Computed values

HSE06 on r2SCAN geometries gives a Ga atom (neighbours O at 1.80, 1.85, 1.88 and 1.93 Å; nearest metal Ga at 2.98 Å; 7.28 Å from the defect) at an O vacancy (charge +1; the missing O was bonded to 3 Ga; nearest metals Ga at 1.9 Å, Ga at 2.2 Å, Ga at 3.1 Å, Ga at 3.1 Å and Ga at 3.2 Å) in amorphous form of Ga2O3 (remark: not checked against measurements; a learned potential made the glass; this method's Ga and In couplings were 30 to 70% too small in two measured radicals; the isotropic part lacks core polarization; this form is never the stable one in HSE06) a ⁶⁹Ga Fermi-contact hyperfine constant of 223 MHz, a gallium-69 principal hyperfine value of least magnitude of 213 MHz, a gallium-69 principal hyperfine parameter A of intermediate magnitude of 214 MHz and a largest-magnitude ⁶⁹Ga A-tensor principal component of 241 MHz.

LAK on r2SCAN geometries gives a Ga atom (neighbours O at 1.81, 1.86, 1.87 and 1.92 Å; nearest metal Ga at 3.04 Å; 4.73 Å from the defect) at an O vacancy holding one H (charge 0; as H on metal; the missing O was bonded to 1 Ga and 3 Zn; nearest metals Zn at 1.8 Å, Zn at 1.9 Å, Ga at 1.9 Å, Ga at 2.9 Å and Zn at 3.0 Å) in amorphous gallium-zinc oxide (1:1 Ga:Zn) (remark: not checked against measurements; a learned potential made the glass; it may ionize in a larger cell; the isotropic part lacks core polarization; this form is never the stable one in HSE06) a ⁶⁹Ga Fermi-contact hyperfine constant of 116 MHz, a gallium-69 principal hyperfine value of least magnitude of 114 MHz, a gallium-69 principal hyperfine parameter A of intermediate magnitude of 114 MHz and a largest-magnitude ⁶⁹Ga A-tensor principal component of 120 MHz.

HSE06 on r2SCAN geometries predicts that a Ga atom (neighbours O at 1.90, 1.91, 1.95, 1.96 and 1.98 Å; nearest metal Ga at 2.81 Å; 2.91 Å from the defect) at an O vacancy holding one H (charge 0; as H on metal; the missing O was bonded to 3 Ga; nearest metals Ga at 1.5 Å, Ga at 2.9 Å, Ga at 3.1 Å, Ga at 3.2 Å and Ga at 3.3 Å) in amorphous gallium-zinc oxide (5:1 Ga:Zn) (remark: not checked against measurements; a learned potential made the glass; this method's Ga and In couplings were 30 to 70% too small in two measured radicals; the isotropic part lacks core polarization; this form is never the stable one in HSE06) has a ⁶⁹Ga Fermi-contact hyperfine constant of 85.0 MHz, a gallium-69 principal hyperfine value of least magnitude of 82.0 MHz, a gallium-69 principal hyperfine parameter A of intermediate magnitude of 82.0 MHz and a largest-magnitude ⁶⁹Ga A-tensor principal component of 93.0 MHz.

HSE06 on r2SCAN geometries gives a Ga atom (neighbours O at 1.88 and 1.90 Å; H at 1.62 Å; nearest metal Zn at 3.07 Å; 1.62 Å from the defect) with the most spin in its sphere at an O vacancy with one H 2.8 Å away (charge 0; as H on metal; the missing O was bonded to 2 In and 1 Ga; the metals nearest to the vacant site are Ga at 1.8 Å, Ga at 2.3 Å, In at 2.4 Å, Zn at 2.5 Å and In at 2.9 Å) in a-In–Ga–Zn–O with cation ratio In:Ga:Zn = 4:2:3 (remark: not checked against measurements; a learned potential made the glass; it may ionize in a larger cell; this method's Ga and In couplings were 30 to 70% too small in two measured radicals; the isotropic part lacks core polarization; this form is never the stable one in HSE06) a ⁶⁹Ga Fermi-contact hyperfine constant of 2502 MHz, a gallium-69 principal hyperfine value of least magnitude of 2418 MHz, a gallium-69 principal hyperfine parameter A of intermediate magnitude of 2425 MHz and a largest-magnitude ⁶⁹Ga A-tensor principal component of 2662 MHz.

r²SCAN predicts that a Ga atom (neighbours O at 1.79, 1.89 and 1.91 Å; nearest metal Zn at 2.69 Å; 1.82 Å from the defect) with the most spin in its sphere at an O vacancy holding one H (charge 0; as H on metal; the missing O was bonded to 1 In, 1 Ga and 2 Zn; nearest metals Ga at 1.8 Å, Zn at 1.9 Å, Zn at 2.2 Å, In at 2.4 Å and Zn at 3.4 Å) in amorphous InGaZnO4 (cooled at 270 K/ps) (remark: not checked against measurements; a learned potential made the glass; it may ionize in a larger cell; this method's Ga and In couplings were 30 to 70% too small in two measured radicals; the isotropic part lacks core polarization; this form is never the stable one in HSE06) has a ⁶⁹Ga Fermi-contact hyperfine constant of 1296 MHz, a gallium-69 principal hyperfine value of least magnitude of 1249 MHz, a gallium-69 principal hyperfine parameter A of intermediate magnitude of 1253 MHz and a largest-magnitude ⁶⁹Ga A-tensor principal component of 1388 MHz.

HSE06 on r2SCAN geometries predicts that a Ga atom (neighbours O at 1.82, 1.88 and 1.88 Å; nearest metal Zn at 2.74 Å; 1.73 Å from the defect) with the most spin in its sphere at an O vacancy holding one H (charge 0; as H on metal; the missing O was bonded to 1 Ga and 2 Zn; nearest metals Zn at 1.2 Å, Ga at 1.7 Å, Zn at 2.5 Å, Zn at 3.3 Å and Ga at 3.4 Å) in amorphous Ga-Zn oxide (Ga:Zn = 1:2) (remark: not checked against measurements; a learned potential made the glass; it may ionize in a larger cell; this method's Ga and In couplings were 30 to 70% too small in two measured radicals; the isotropic part lacks core polarization; this form is never the stable one in HSE06) has a ⁶⁹Ga Fermi-contact hyperfine constant of 1894 MHz, a gallium-69 principal hyperfine value of least magnitude of 1829 MHz, a gallium-69 principal hyperfine parameter A of intermediate magnitude of 1833 MHz and a largest-magnitude ⁶⁹Ga A-tensor principal component of 2020 MHz.

r²SCAN gives a Ga atom (neighbours O at 1.82, 1.82 and 1.95 Å; nearest metal In at 3.05 Å; 1.74 Å from the defect) with the most spin in its sphere at an O vacancy (charge +1; the missing O was bonded to 2 In and 1 Ga; nearest metals Ga at 1.7 Å, In at 2.3 Å, In at 2.4 Å, In at 3.1 Å and Ga at 3.5 Å) in amorphous indium-gallium oxide (3:1 In:Ga) (remark: not checked against measurements; a learned potential made the glass; this method's Ga and In couplings were 30 to 70% too small in two measured radicals; the isotropic part lacks core polarization; this form is never the stable one in HSE06) a ⁶⁹Ga Fermi-contact hyperfine constant of 1716 MHz, a gallium-69 principal hyperfine value of least magnitude of 1647 MHz, a gallium-69 principal hyperfine parameter A of intermediate magnitude of 1650 MHz and a largest-magnitude ⁶⁹Ga A-tensor principal component of 1852 MHz.

HSE06 on r2SCAN geometries predicts that a Ga atom (neighbours O at 1.83, 1.90, 1.93 and 2.01 Å; nearest metal Ga at 2.88 Å; 1.76 Å from the defect) at an O vacancy (charge +1; the missing O was bonded to 2 Ga and 1 Zn; nearest metals Ga at 1.7 Å, Ga at 1.8 Å, Zn at 2.1 Å, Zn at 3.1 Å and Ga at 3.3 Å) in amorphous gallium-zinc oxide (2:1 Ga:Zn) (remark: not checked against measurements; a learned potential made the glass; this method's Ga and In couplings were 30 to 70% too small in two measured radicals; the isotropic part lacks core polarization; this form is never the stable one in HSE06) has a ⁶⁹Ga Fermi-contact hyperfine constant of 490 MHz, a gallium-69 principal hyperfine value of least magnitude of 462 MHz, a gallium-69 principal hyperfine parameter A of intermediate magnitude of 464 MHz and a largest-magnitude ⁶⁹Ga A-tensor principal component of 545 MHz.